First-principles data

Task: estimate the binary-encounter-Bethe (BEB) theory on G0W0 levels//ωB97X-D3(BJ) result for gaseous SeO2Cl2 (name: dichlorodioxoselenium) (remark: not checked against measurements).
Answer: total electron-impact ionization cross section at 15 eV 0.904 Å², total electron-impact ionization cross section at 20 eV 3.51 Å², total electron-impact ionization cross section at 30 eV 7.48 Å², total electron-impact ionization cross section at 50 eV 11.2 Å², total electron-impact ionization cross section at 70 eV 12.2 Å² and total electron-impact ionization cross section at 100 eV 12.1 Å²

Q: What does optB88-vdW//rev-vdW-DF2 give for atomic C adsorbed on Si/Ti-terminated Ti5Si3(0001) (remark: the same calculation in rev-vdW-DF2 missed its lab check; the program warned about an electronic state; an adsorbed atom has sunk below the surface)?
A: The formation energy (reference species: CH4(g), H2(g)) is -1.41 eV.

Q: What does TASK on r²SCAN+rVV10 geometries give for 2H-MoTe2 (P63/mmc) with Nb on 12.5% of the Mo sites (1.6×10²¹ cm⁻³) (bulk layered crystal, periodic array of neutral dopants, at the undoped r2SCAN+rVV10 lattice, no spin-orbit coupling) (remark: not checked against measurements)?
A: The band centre of the majority-spin Nb d states in the conduction band above the VBM is 2.31 eV, the onset of the majority-spin Nb d-derived states in the conduction band above the VBM is 2.05 eV, the top of the niobium d level, majority spin, in the conduction band, above the valence band edge is 2.55 eV, the majority-channel occupation of the conduction-band Nb d level is 0.0 % and the PDOS weight on Nb of the majority-spin Nb-d conduction-band level is 40 %.

Q: What does harmonic transition-state theory on rev-vdW-DF2 give for the reaction Al(C2H5)3* → Al(C2H5)2* + C2H5* on Al-terminated γ-TiAl(110) precovered with 6.6 C2H5 per nm² (1.37 nm² cell) (remark: this method missed its lab check on clean surfaces' barriers; the surface itself rearranges; an adsorbed state may be short-lived; the barrier may be too high, as the path starts above the reactants' lowest state; the saddle has no imaginary mode on a rigid slab; the layer rearranges into a higher form than its reference, and a lower one may exist; may include a further rebuilding of the surface; may be too fast, as any rise to the separated fragments isn't counted)?
A: The log10 of the forward rate constant in s⁻¹ at 200 °C is -24.0, the log10 of the forward rate constant in s⁻¹ at 300 °C is -18.3 and the log10 of the forward rate constant in s⁻¹ at 400 °C is -14.2.

Task: estimate the ωB97M-V/SMD//B3LYP-D4 result for the reaction in water in which ClO⁻ oxidizes the Si-H bond of Si(GeH3)3-H (a molecular model of SiGe) (3 additional explicit water molecules, 1 M etchant, stepwise oxidation) (remark: this method missed its lab check).
Answer: electronic energy change on forming the reactant complex from the isolated reactants -29.0 kJ mol⁻¹, electronic energy of TS1 (Si–O bond formation) relative to the isolated reactants -20.0 kJ mol⁻¹, electronic energy of the adduct intermediate relative to the separated reactants -21.5 kJ mol⁻¹, electronic energy of the second transition state relative to the separated reactants (H-O forms, Si-H breaks and O-Cl breaks) 41.3 kJ/mol and electronic energy of the product complex relative to the isolated reactants -439.8 kJ mol⁻¹

Q: What does LAK on r²SCAN geometries give for a Ga atom (bonded to 5 O; to 4 O without the defect; 2.51 Å from the defect) at interstitial H (charge -1; as a hydroxyl; nearest metals Ga at 2.3 Å, Ga at 2.5 Å, In at 2.5 Å, Ga at 2.9 Å and In at 3.0 Å) in a-In-Ga-O (cation ratio In:Ga = 1:2) (remark: such values missed their lab check; a learned potential made the glass; metals trap two of the electrons, and in HSE06 such forms are almost never as stable as charge +1; includes a lasting rearrangement of the glass)?
A: The ⁷¹Ga NMR quadrupolar coupling parameter C_Q is -18.5 MHz.

Task: estimate the PBEsol on HSE06 geometries result for a substitutional Cr impurity at the Ti site (Cr_Ti) in anatase (titanium dioxide) (charge 0, spin 1, about C2v symmetry, nucleus: O with 2 Ti at 1.88 to 1.89 Å and 1 Cr at 2.06 Å, 2.06 Å from the atom with the most spin).
Answer: isotropic ¹⁷O HFCC 0.52 MHz, anisotropic ¹⁷O hyperfine coupling constant b (A∥ = a + 2b) -1.80 MHz, ¹⁷O quadrupolar coupling constant C_Q 1.29 MHz and N↑ − N↓ in the atom's Voronoi cell 0.013 electrons

Task: estimate the r²SCAN+rVV10 result for one triplet O2 molecule in amorphous ZrSiO4 (at one cell's bottleneck, in a ring of 3 Zr, 2 Si and 5 O atoms, centred 1.95 Å from the nearest atom of the undisturbed glass, closest contact O to O 2.35 Å, at the transition state) (remark: a learned potential made the glass; bonds of the glass change; the search can miss sites where the gas takes an electron or reacts).
Answer: Bader charge q_mol of the molecule -0.13 e, fraction of the gas-phase spin moment remaining localized on the molecule 0.93, bond distance within the molecule 1.233 Å, displacement of the most displaced atom of the amorphous host 0.47 Å and strain energy E_strain of the host glass 0.72 eV

Task: estimate the HSE06 on r²SCAN geometries result for an O atom (bonded to 3 Ga; 3.54 Å from the defect) at interstitial H (charge +1; as a hydroxyl; nearest metals Ga at 2.3 Å, Ga at 2.4 Å, Ga at 2.4 Å, Ga at 2.5 Å and Ga at 2.9 Å) in Ga2O3 in the amorphous phase (remark: such values missed their lab check; a learned potential made the glass).
Answer: oxygen-17 quadrupolar coupling C_Q 6.64 MHz

Task: estimate the harmonic transition-state theory on r²SCAN+rVV10//rev-vdW-DF2 result for fluorine transfer from adsorbed Ta(NH2)F5 to the N-terminated ε-TaN(10-11) surface to form adsorbed Ta(NH2)F4 (remark: the same calculation in rev-vdW-DF2 missed its lab check on barriers; a bond is so stretched that an adsorbate may be little more than its pieces).
Answer: log10 of the forward rate constant in s⁻¹ at 200 °C 11.7, log10 of the forward rate constant in s⁻¹ at 300 °C 11.9 and log10 of the forward rate constant in s⁻¹ at 400 °C 12.1

Task: estimate the binary-encounter-Bethe (BEB) theory on G0W0 levels//ωB97X-D3(BJ) result for gaseous Nb(SH)2 (name: bis(sulfanyl)niobium) (remark: not checked against measurements).
Answer: total electron-impact ionization cross section at 8 eV 0.0238 Å², total electron-impact ionization cross section at 10 eV 0.690 Å², total electron-impact ionization cross section at 12 eV 2.24 Å², total electron-impact ionization cross section at 15 eV 4.83 Å², total electron-impact ionization cross section at 20 eV 8.43 Å² and total electron-impact ionization cross section at 30 eV 12.5 Å²

Task: estimate the LAK on r²SCAN geometries result for cubic ZnS (F-43m) with Al on 1.56% of the Zn sites (4.0×10²⁰ cm⁻³) (periodic array of neutral dopants, at the undoped r2SCAN lattice, no spin-orbit coupling) (remark: not checked against measurements).
Answer: electron–dopant coupling strength (RMS matrix element × cell volume, Δk = 0.51 Å⁻¹, 0.81 eV from the CB edge) 84 eV Å³

Task: estimate the r²SCAN result for cubic AlSb (aluminum antimonide) [F-43m, cubic] ([100] tensile deformation with full transverse and shear relaxation).
Answer: smallest Christoffel matrix eigenvalue ρv² over all directions at 27.5% tensile strain 2.8 GPa

Q: What does r²SCAN+rVV10 give for lanthanum- and hydrogen-doped HfO2 in the nonpolar Pbcn o-phase (6.25% of cation sites and 3.12% of anion sites, respectively) (unstressed, disorder represented by a single Hf30La2O62H2 quasirandom cell)?
A: The Bader charge of La (average) is 2.15 e, the Bader charge of Hf (average) is 2.73 e, the Bader charge of O (average) is -1.37 e and the Bader charge of H (average) is -0.64 e.

Q: What does PBE0-D3(BJ) on r²SCAN+rVV10 geometries give for the reaction Se-Se + HCl → Se-Cl + H-Se of one molecule with one Se-Se bond in amorphous As2Se3 (at one 2.35 Å bond picked for a low transition state and for a low product, with the attacked Se bonded to 1 Se and 1 As, and the leaving Se to 1 Se and 1 As at an angle of 92° to the bond) (remark: the same calculation in r2SCAN+rVV10 missed its lab check on reaction energies; a learned potential made the glass)?
A: The reaction energy relative to the gas-phase molecule and the pristine glass (negative = exothermic) is 0.21 eV.

Q: What does PBEsol ΔSCF on r²SCAN+rVV10 geometries give for an I atom (bonded to Si, and to Co of the surface) of intact adsorbed SiI4 on clean CoSi2(111) surface with Si–Co–Si trilayer termination (adsorbed at an areal density of 0.91/nm²) (remark: its lab check passed, but had no case like this; at best metastable, as a reacted form is lower)?
A: The binding energy of the I 3d5/2 photoemission line (zero at the Fermi level, calibrated using one measured line) is 620.09 eV.

Q: What does r²SCAN give for a Zn atom (bonded to 4 O at 1.88 to 2.28 Å) in a-Ga-Zn-O (cation ratio Ga:Zn = 1:1) (quenched, defect-free, sample ID 4) (remark: such values missed their lab check; a learned potential made the glass)?
A: The ⁶⁷Zn quadrupole coupling C_Q (eQV_zz/h) is 35.3 MHz and the quadrupole asymmetry parameter η is 0.35.

Task: estimate the optB88-vdW//rev-vdW-DF2 result for SiH3CH3* → SiH2CH3* + H* on Cl-precovered, Si-terminated tetragonal MoSi2(112) (8.1 Cl/nm²) (periodic surface cell of 1.24 square nanometres) (remark: the same calculation in rev-vdW-DF2 missed its lab check on clean surfaces' barriers; the layer has a lower arrangement that the search missed; the surface itself rearranges; the layer rearranges into a higher form than its reference, and a lower one may exist; may include a further rebuilding of the surface; it binds differently on the clean surface).
Answer: transition-state energy relative to that on the clean surface, both referenced to the gas phase 1.32 eV

Q: What does HSE06-D3(BJ)//r²SCAN+rVV10 give for the reaction Cu(N2H4)2* + Cl* → Cu vacancy + CuCl(N2H4)2(g) at a top Cu atom (originally bonded to 3 Cl) on (110) CuCl surface (in-plane supercell area: 1.60 nm2) (remark: not checked against measurements; the whole slab distorted, so it may not be the real surface)?
A: The E_des(etch product) is 2.54 eV.

Q: What does HSE06 on r²SCAN+rVV10 geometries give for tetragonal (P42/nmc) Hf0.5Zr0.5O2 with Mg on 3.12% of the cation sites and Ta on 6.25% of the cation sites (stress-free, one quasi-random Zr15Hf14Ta2MgO64 cell) (remark: not checked against measurements; the tetragonal cell is distorted, and is tetragonal only on average)?
A: The energy of the highest filled state with respect to the polar Pca2_1 phase's, with the anions as the alignment reference is -0.11 eV and the conduction-band-minimum shift from the polar Pca21 phase's value, anion-aligned is 0.12 eV.

Q: What does HISS + one-dimensional multiphonon theory with HSE06 coupling give for the vacancy-In pair (Vac_O–In_Zn) in B4 zinc oxide (total magnetic moment 0 μB for q = +3 and 1 μB for q = +2, metastable configuration at q = +2) (remark: one charge is never the lowest (negative U); the pair isn't bound at some charges; one vibration describes it poorly; from an extrapolated curve; near or past the s-wave limit, so it only shows fast capture; such values missed their lab check badly, and real capture can be far faster)?
A: The electron capture cross-section σ_n at 300 K via direct multiphonon emission, defect charge q = +3 before capture is 3.9e-13 cm².

Q: What does DD-PBE0 on r²SCAN geometries give for an extra Fe atom in amorphous Al2O3 (charge +1, Fermi level at mid-gap, mean over cells' lowest sites) (remark: not checked against measurements; a learned potential made the glass)?
A: The solution energy relative to a free Fe atom is -2.26 eV.

Task: estimate the rev-vdW-DF2 result for the SiBr4 adsorbate on the silicon-terminated (110) face of Mo3Si already covered by 11.8 additional silicon atoms per square nanometer (periodic surface cell of 1.35 square nanometres) (remark: this method missed its lab check on clean surfaces).
Answer: surface binding energy of the adsorbate, E_b (negative if bound) -0.58 eV

Q: What does PBE0-D3(BJ)/SMD//B3LYP-D4 give for F⁻-induced Hf–O bond scission in the HfO2 model cluster Hf(OH)3-OHf(OH)3 in water (1 M etchant, 2 more waters treated explicitly, bond from the metal to the incoming group forms first) (remark: this method missed its lab check; the metal has fewer neighbors than in many solids, so may react far more easily than its film; the metal may hold too few waters; ωB97M-V's barriers on metals are below measured ones; forms with a further bridge, which can be much lower, were left out)?
A: The ΔG‡ at 25 °C (maximum rise in G from the reactants or any prior minimum) is 47.9 kJ mol⁻¹ and the per-bond log10 TST rate (rate in s⁻¹) for 1 M etchant at T = 25 °C is 4.4.

Q: What does PBEsol give for the Au interstitial (Au_i) in cubic yttrium oxide [Ia-3, cubic] (in the lowest-lying minimum on its diffusion path) (remark: not checked against measurements)?
A: The relaxation volume of the defect with charge +1, electron chemical potential at the VBM is 15.3 Å³ and the relaxation volume in charge state +1 with the Fermi level at the conduction band minimum is 19.4 Å³.

Task: estimate the ωB97M-V/SMD//B3LYP-D4 result for the reaction of the SiGe model cluster Ge(SiH3)3-SiH3 with OH⁻ and N(CH3)4⁺ in water that breaks the Ge–Si bond (3 more waters included explicitly, 1 mol dm⁻³ etchant with its components already associated, proceeds directly with no adduct) (remark: this method missed its lab check; ωB97M-V's barriers for Ge and SiGe are far above those from measured etch rates).
Answer: ΔG‡ at 25 °C (maximum rise in G from the reactants or any prior minimum) 127.5 kJ mol⁻¹ and log10 k (Eyring, per bond, k in s⁻¹, 25 °C, 1 M preassociated etchant) -9.5

Task: estimate the rev-vdW-DF2 with HSE06 band edges result for B replacing Zn in zinc blende ZnS (chemical potentials referenced to the elemental phases) (remark: not checked against measurements).
Answer: defect formation energy at mid-gap 1.95 eV and favored charge state for the Fermi level at the gap center 1 e

Task: estimate the harmonic transition-state theory on RPBE//rev-vdW-DF2 result for the Al(CH3)F* → Al(CH3)* + F* step on Al-terminated D0₂₃-ZrAl3(110).
Answer: log10 of the forward rate constant in s⁻¹ at 200 °C 9.1, log10 of the forward rate constant in s⁻¹ at 300 °C 9.8, log10 of the forward rate constant in s⁻¹ at 400 °C 10.3 and log10(k_rev/s⁻¹) at 300 °C, per site at unit coverages 10.9

Q: What does B3LYP-D4/C-PCM give for the first transition state in the aqueous cleavage of the Si-Si bond of SiH(OH)2-SiH3 (a cluster model of silicon) by F⁻ with NH4⁺ (3 further explicit waters, etchant at 1 mol/L, its parts already together, associative path; at this point: Si-F forms)?
A: The d(Si–Si) for the bond to the leaving group is 2.338 Å, the imaginary frequency magnitude is 55 cm^-1, the forming Si–F bond distance is 2.256 Å and the angle between the incoming and leaving groups at the reaction center is 76 deg.

Q: What does LAK with a full core hole on r²SCAN geometries give for an O atom (of a hydroxyl; neighbours Zn at 1.96 Å (which has 4 O), In at 2.30 Å (6 O), In at 2.30 Å (5 O); H at 0.975 Å; 0.98 Å from the defect) at interstitial H (charge +1; as a hydroxyl; nearest metals In at 2.6 Å, Zn at 2.6 Å, In at 2.7 Å, In at 2.7 Å and In at 3.0 Å) in a-In-Zn-O (cation ratio In:Zn = 2:1) (1 eV broadening, energies calibrated against the measured ZnO peak) (remark: not checked against measurements; a learned potential made the glass; includes a lasting rearrangement of the glass)?
A: The O K-edge absorption cross section at the 1st of 4 peaks is 1.37 Mb, the O K-edge XAS peak cross-section (peak 2 of 4) is 0.74 Mb, the peak absorption cross section σ_peak at the oxygen K edge (3rd peak out of 4) is 0.60 Mb and the photoabsorption cross-section σ at O K-edge peak 4 of 4 is 0.44 Mb.

Q: What does HSE06 give for interstitial K in alpha-quartz SiO2 [P3221] (charge 0, spin 1/2, about C1 symmetry, nucleus: O with 2 Si at 1.60 to 1.62 Å, 3.32 Å from the atom with the most spin) (remark: this charge is never the stable one)?
A: The PAW-sphere p spin population of the atom is 0.002 electrons.

Task: estimate the r²SCAN ΔSCF result for a Ti atom (bonded to 5 N at 2.04 to 2.15 Å and 1 O at 2.23 Å; bonded to the added O; 2.3 Å into the electrode from the electrode's outer plane that the polarization points towards) at O on N's site (3.5 Å into the electrode from the electrode's outer plane that the polarization points towards) in a stack of TiN(111)/o-Hf0.5Zr0.5O2/TiN(111) capacitor with 5.6 excess O atoms/nm² (remark: atoms' shifts narrowly missed their lab check; one small model of the interface; the oxide has a head-to-head domain wall).
Answer: Ti 2p3/2 CEBE (zero at E_F, scale calibrated to one measured line) 455.07 eV and Ti 2p binding energy shift with respect to the average peak position within the electrode without the defect -0.08 eV